DFT results

Q: What does MACE-MPA-0 (machine-learned potential) give for a neutral Cd-site vacancy in tetragonal ordered Cd0.25Hg0.5Zn0.25Te [P-42m, #111] (32-atom host supercell, chemical potentials taken from the elemental phases)?
A: The defect formation energy is 1.2 eV.

Q: What does HSE06+D3(BJ) give for triclinic Ta2W3S8Se2 [P1, #1] (remark: doubtful: the average over energy may be far from the value at the Fermi level itself, and can even change the other way)?
A: The electronic DOS in a window of about ±0.4 eV centered on the Fermi energy is 0.150 states/eV per atom.

Task: estimate the DFT (LDA) result for Hf2TaMoGe2 [Pmc21] (remark: doubtful: it includes the strain energy of another functional's geometry).
Answer: E_form -0.6 eV per atom

Q: What does DFT-PBEsol give for a tetragonal CrNi5(101) slab [P4/mmm, #123] (d_slab = 9.5 Å)?
A: The E_vac − E_F is 4.7 eV.

Task: estimate the DFT-r2SCAN result for Si substituting for Al (site 1 of 4) in Al7P6As [Imm2] (1 in 14).
Answer: substitutional energy 2.1 eV

Task: estimate the DFT-r2SCAN result for monoclinic Sr3Au2SnPb3 [Cm, #8].
Answer: volume per atom 30 Å^3/atom

Task: estimate the DFT-r2SCAN result for a triclinic V3Mo3Al(001) slab [P-1, #2] (d_slab = 11.4 Å).
Answer: electronic DOS in a window of about ±0.2 eV centered on the Fermi energy 0.883 states/eV per atom

Q: What does DFT-r2SCAN give for the (110) surface of zinc-blende BP [F-43m] (4.8 Å film) (remark: doubtful)?
A: The E_vac − E_F is 6.0 eV.

Task: estimate the DFT-HSE06 result for monoclinic ordered Cd0.25Zn0.75S0.25Te0.75 [Cm, #8].
Answer: volume per atom 28 Å^3/atom

Q: What does r²SCAN+D4 give for a neutral native Bi interstitial in monoclinic Na2LaBiTe4 [P2/m, #10] (32-atom supercell)?
A: The net magnetic moment of the simulation cell (spin only) is 1 Bohr magnetons and the maximum local spin moment is 0.265 Bohr magnetons.

Q: What does DFT-r2SCAN give for a Fe dopant on a Ni site in monoclinic NbNi2Al5 [C2/m, #12] (substituted fraction x = 1/8)?
A: The cell length a is 5.570 Å, the cell parameter along the b axis is 5.568 Å, the lattice parameter c is 7.634 Å, the mean dopant-site bond length (CN = 12) is 2.553 Å and the per-atom volume change ΔV/V_0 is -0.191 %.

Q: What does DFT-r2SCAN give for a Fe dopant on a Zn site in hexagonal Sc4ZnN3 [P63/mmc, #194] (Fe doping level: 25%)?
A: The electronic DOS in a window of about ±0.4 eV centered on the Fermi energy is 0.349 states/eV per atom and the maximum local spin moment is 2.991 Bohr magnetons.

Q: What does DFT-r2SCAN give for a H dopant on an O site (3-fold site) in monoclinic tribarium tungstate (Ba3WO6) [C2/m, #12] (substituted fraction x = 1/24)?
A: The cell length a is 10.54 Å, the cell parameter along the b axis is 6.129 Å, the lattice parameter c is 6.313 Å, the mean distance between the dopant and the closest atom is 1.987 Å and the per-atom volume change ΔV/V_0 is 0.147 %.

Q: What does PET-OMat-S (machine-learned potential) give for a neutral Ru-on-Al antisite (next to 6 Al, 4 Cu and 4 Ru) in Ru2Co2CuAl5 [P4/mmm] (40-atom cell, from the pure elements)?
A: The defect formation energy is 1.8 eV.

Task: estimate the DFT-r2SCAN result for a P dopant on a Se site in a sheet of Sn2Te2Se (substituted fraction x = 1/7).
Answer: E_vac − E_F 4.9 eV

Q: What does DFT-r2SCAN give for a neutral Ti vacancy in TiSi2NbC4 [P3m1] (32-atom cell)?
A: The electronic DOS in a window of about ±0.4 eV centered on the Fermi energy is 0.312 states/eV per atom.

Q: What does DFT-r2SCAN give for orthorhombic In2GeO [Fdd2, #43]?
A: The theoretical bandgap energy is 0.0 eV.

Q: What does DFT-r2SCAN give for trigonal Ir2Rh7 [P-31m, #162]?
A: The cell length a is 4.664 Å and the lattice parameter c is 6.600 Å.

Q: What does SOGGA give for a sheet of CuB2C8N8 [C2/m] (1 layer)?
A: The electron affinity (EA) is 7.9 eV.

Q: What does SevenNet-l3i5 (machine-learned potential) give for a tetragonal Nb3Pd2(101) slab [I4/mmm, #139] (d_slab = 8.3 Å)?
A: The surface formation energy is 1.8 J/m2.

Task: estimate the PET-OMat-S (machine-learned potential) result for trigonal RbCaVCl6 [P312, #149].
Answer: bulk modulus K 14 GPa

Q: What does DFT-r2SCAN give for a monoclinic NaSO2Br(010) slab [P21/m, #11] (d_slab = 8.2 Å)?
A: The theoretical lowest direct bandgap is 2.228 eV.

Task: estimate the DFT-r2SCAN result for a neutral Te-on-Pt antisite in a sheet of PtTeCl2 (32-atom supercell).
Answer: electron affinity (EA) 5.2 eV

Task: estimate the DFT-PBEsol result for a neutral C interstitial in Nb14WRh [Cmmm] (32-atom cell, from the pure elements).
Answer: defect formation energy -0.4 eV